Computed values

At the PBEsol+DMFT level, HfNi2Si2 (space group I4/mmm) shows a largest paramagnetic-state d-shell local moment at long times of 0.037 μ_B, a largest instantaneous d-electron local moment of 0.962 μ_B and a quasiparticle mass renormalisation of 1.133.

At the PET-MAD-S 1.6 (machine-learned potential) level, Cs4CuAg3Po4 (space group I-42m) (remark: doubtful: the cell and its end members may not have kept one structure) shows an energy of mixing ΔE_mix (reference states: CsAgPo and CsCuPo, both in space group P4/nmm) of 6.444 meV atom⁻¹.

According to LDA, Pb2SeTe (space group Pmm2) (+2.4% uniaxial strain along [010], other dimensions held) (remark: without LO-TO splitting) has a maximum zone-center phonon frequency (no LO-TO splitting) of 94 cm⁻¹.

At the r²SCAN level, zinc-blende SiGe (space group F-43m) (+0.5% uniaxial strain along [110]) shows a strain energy of 0.229 meV atom⁻¹ and a uniaxial tensile stress (negative in compression) of 0.790 GPa.